Calculated properties

Compound & Symmetry & Case & Method & Remark & Result \\
\hline
Sr₄Hf₃ZrO₁₂ & P1̄, No. 2 & free carriers (electrons) & r²SCAN+SOC & - & peak τ-scaled power factor σS²/τ at 300 K 9.3 ×10¹⁰ W/(m K² s); peak τ-scaled power factor σS²/τ at 600 K 32 ×10¹⁰ W/(m K² s); peak τ-scaled power factor σS²/τ at 900 K 59 ×10¹⁰ W/(m K² s) \\
B-tantala & - & p-type carriers & r²SCAN+SOC & - & peak τ-scaled power factor σS²/τ at 300 K 9.7 ×10¹⁰ W/(m K² s); peak τ-scaled power factor σS²/τ at 600 K 19 ×10¹⁰ W/(m K² s); peak τ-scaled power factor σS²/τ at 900 K 26 ×10¹⁰ W/(m K² s) \\
IrBi₂ & P2₁/c, No. 14 & free carriers (electrons) & HSE06+SOC & - & highest power factor normalised by the relaxation time at 300 K with a Seebeck coefficient of magnitude no less than 100 microvolts per K 2.2 ×10¹⁰ W/(m K² s); highest power factor normalised by the relaxation time at 600 K with a Seebeck coefficient of magnitude no less than 100 microvolts per K 39 ×10¹⁰ W/(m K² s) \\
Ag2HgGeTe3Se & Cm & electrons & r²SCAN+SOC & The undoped crystal's own electrons and holes change the coefficient by 10 μV/K or more up to 10¹⁸ per cm³ at 300 K, up to 10¹⁹ at 600 K and up to 10¹⁹ at 900 K, and the second set's often at heavier doping and lower temperature too. Those values hang on the gap, and on giving electrons and holes the same relaxation time. r2SCAN usually makes a gap too narrow. HSE06 gives these bands a gap of 0.38 eV & peak τ-scaled power factor σS²/τ at 300 K 4.9 ×10¹⁰ W/(m K² s); peak τ-scaled power factor σS²/τ at 600 K 17 ×10¹⁰ W/(m K² s); peak τ-scaled power factor σS²/τ at 900 K 31 ×10¹⁰ W/(m K² s) \\
X2-scandium oxyorthosilicate & - & p-type carriers & HSE06+SOC & - & peak τ-scaled power factor σS²/τ at 300 K 13 ×10¹⁰ W/(m K² s); peak τ-scaled power factor σS²/τ at 600 K 14 ×10¹⁰ W/(m K² s); peak τ-scaled power factor σS²/τ at 900 K 15 ×10¹⁰ W/(m K² s) \\
Mg₆HfS₈ & Fm3̄m, No. 225 & p-type carriers & r²SCAN+SOC & - & highest power factor normalised by the relaxation time at 300 K with a Seebeck coefficient of magnitude no less than 100 microvolts per K 14 ×10¹⁰ W/(m K² s) \\
Y₂GeO₄(CO₃) & P1̄, No. 2 & free carriers (electrons) & r²SCAN+SOC & - & highest power factor normalised by the relaxation time at 300 K with a Seebeck coefficient of magnitude no less than 100 microvolts per K 3.3 ×10¹⁰ W/(m K² s) \\
BaInAlF₆ & P3m1, No. 156 & free carriers (electrons) & r²SCAN+SOC & - & peak τ-scaled power factor σS²/τ at 300 K 17 ×10¹⁰ W/(m K² s); peak τ-scaled power factor σS²/τ at 600 K 41 ×10¹⁰ W/(m K² s); peak τ-scaled power factor σS²/τ at 900 K 55 ×10¹⁰ W/(m K² s) \\
YCu2ScO4 & P-3m1 & electrons & HSE06+SOC & - & peak τ-scaled power factor σS²/τ at 300 K 12 ×10¹⁰ W/(m K² s); peak τ-scaled power factor σS²/τ at 600 K 26 ×10¹⁰ W/(m K² s); peak τ-scaled power factor σS²/τ at 900 K 37 ×10¹⁰ W/(m K² s) \\
CdZnSe2 & P-4m2 & electrons & HSE06+SOC & - & peak τ-scaled power factor σS²/τ at 300 K 1.4 ×10¹⁰ W/(m K² s); peak τ-scaled power factor σS²/τ at 600 K 3.9 ×10¹⁰ W/(m K² s); peak τ-scaled power factor σS²/τ at 900 K 6.9 ×10¹⁰ W/(m K² s) \\
black phosphorus & - & p-type carriers & r²SCAN+SOC & The undoped crystal's own electrons and holes change the coefficient by 10 μV/K or more up to 10¹⁹ per cm³ at 300 K, up to 10¹⁹ at 600 K and up to 10²⁰ at 900 K, and the second set's often at heavier doping and lower temperature too. Those values, of which some even have their sign reversed, hang on the gap, and on giving electrons and holes the same relaxation time. r2SCAN can close a real gap. HSE06 gives these bands a gap of 0.41 eV & highest power factor normalised by the relaxation time at 300 K with a Seebeck coefficient of magnitude no less than 100 microvolts per K 2.0 ×10¹⁰ W/(m K² s); highest power factor normalised by the relaxation time at 600 K with a Seebeck coefficient of magnitude no less than 100 microvolts per K 5.5 ×10¹⁰ W/(m K² s); highest power factor normalised by the relaxation time at 900 K with a Seebeck coefficient of magnitude no less than 100 microvolts per K 10 ×10¹⁰ W/(m K² s) \\
BaZr2O5 & C2/m & electrons & r²SCAN+SOC & - & peak τ-scaled power factor σS²/τ at 300 K 4.7 ×10¹⁰ W/(m K² s); peak τ-scaled power factor σS²/τ at 600 K 10 ×10¹⁰ W/(m K² s); peak τ-scaled power factor σS²/τ at 900 K 15 ×10¹⁰ W/(m K² s) \\